Calculated properties

Q: What does r²SCAN+rVV10 give for S3 Sb8 Se9 (P-1, no. 2)?
A: The magnetic moment per atom is 0.00 μ_B/atom.

Task: estimate the r²SCAN result for Ag3 As6 La3 Li1 Mg2 (Cm, no. 8).
Answer: magnetic moment per atom 0.00 μ_B/atom

Q: What does r²SCAN give for Ta4SbSe (Cmmm)?
A: The magnetic moment per atom is 0.00 μ_B/atom.

Q: What does HSE give for Ga24 In7 Ir1 O48 (P1, no. 1)?
A: The magnetic moment per atom is 0.00 μ_B/atom.

Q: What does r²SCAN give for Ac1 Ga1 N2 (P4/nmm, no. 129)?
A: The magnetic moment per atom is 0.00 μ_B/atom.

Task: estimate the r²SCAN0 result for Ba7 Ca8 O16 Pb1 (Pm, no. 6).
Answer: magnetic moment per atom 0.00 μ_B/atom

Task: estimate the r²SCAN result for Cu1 Ge1 Sc2 (Amm2, no. 38).
Answer: magnetic moment per atom 0.00 μ_B/atom

Q: What does r²SCAN+rVV10 give for As2 S2 Sr3 Zn2 (C2/c, no. 15)?
A: The magnetic moment per atom is 0.00 μ_B/atom.

Q: What does r²SCAN+U give for Ni6Al2O9 (P-31m)?
A: The magnetic moment per atom is 0.00 μ_B/atom.

Task: estimate the HSE result for YCdTiO4F (Pnma).
Answer: magnetic moment per atom 0.00 μ_B/atom

Task: estimate the LDA result for Ge2 Re1 (C2/m, no. 12).
Answer: magnetic moment per atom 0.00 μ_B/atom

Q: What does r²SCAN give for N3 O2 Rb1 Zr4 (R3m, no. 160)?
A: The magnetic moment per atom is 0.00 μ_B/atom.

Q: What does r²SCAN+U give for Cl6 Pt1 Ru1 (Fdd2, no. 43)?
A: The magnetic moment per atom is 0.00 μ_B/atom.

Q: What does r²SCAN+rVV10 give for F12 In1 Na3 Zn4 (Pmc21, no. 26)?
A: The magnetic moment per atom is 0.00 μ_B/atom.

Task: estimate the r²SCAN result for Co3Au6Ge5 (P-31m).
Answer: magnetic moment per atom 0.00 μ_B/atom

Q: What does r²SCAN give for Ca1 Cu2 In1 (Fm-3m, no. 225)?
A: The magnetic moment per atom is 0.00 μ_B/atom.

Task: estimate the HSEsol result for Ca1 O4 Si1 Zn1 (Pnma, no. 62).
Answer: magnetic moment per atom 0.00 μ_B/atom

Task: estimate the r²SCAN result for B13C3N12 (P-3m1).
Answer: magnetic moment per atom 0.00 μ_B/atom

Q: What does r²SCAN+rVV10 give for Ga3 Ge1 (Fm-3m, no. 225)?
A: The magnetic moment per atom is 0.00 μ_B/atom.

Task: estimate the r²SCAN result for Al1 Cu1 Ni2 (I4/mmm, no. 139).
Answer: magnetic moment per atom 0.00 μ_B/atom

Q: What does r²SCAN give for Mo2N (I41/amd)?
A: The magnetic moment per atom is 0.00 μ_B/atom.

Q: What does r²SCAN give for Ir1 Ni40 Te32 (Pm, no. 6) (remark: the magnetic order is undecided)?
A: The magnetic moment per atom is 0.00 μ_B/atom.

Q: What does r²SCAN give for B2 O2 S2 Sr1 (Pbcn, no. 60)?
A: The magnetic moment per atom is 0.00 μ_B/atom.

Task: estimate the r²SCAN+rVV10 result for Cs1 Sc3 Te5 (Pnma, no. 62).
Answer: magnetic moment per atom 0.00 μ_B/atom

Q: What does HSE give for Ba1 Hf1 Na1 O6 Sb1 (P42/nnm, no. 134)?
A: The magnetic moment per atom is 0.00 μ_B/atom.

Task: estimate the r²SCAN result for La15AuO24 (P-1).
Answer: magnetic moment per atom 0.00 μ_B/atom

Q: What does HSE06+D3 give for Al1 As2 Cs2 Li1 (Ibam, no. 72)?
A: The magnetic moment per atom is 0.00 μ_B/atom.

Q: What does r²SCAN+U give for Mo3 O12 Rh2 (Pbcn, no. 60)?
A: The magnetic moment per atom is 0.00 μ_B/atom.

Q: What does r²SCAN+D4 give for Bi2O3 (Pnma)?
A: The magnetic moment per atom is 0.00 μ_B/atom.

Q: What does r²SCAN+rVV10 give for Pb2Sc8N7 (P63/mmc)?
A: The magnetic moment per atom is 0.00 μ_B/atom.

Q: What does r²SCAN give for GeSi3O (P3)?
A: The magnetic moment per atom is 0.00 μ_B/atom.

Task: estimate the r²SCAN result for Cu2CdGe5S12 (I-4).
Answer: magnetic moment per atom 0.00 μ_B/atom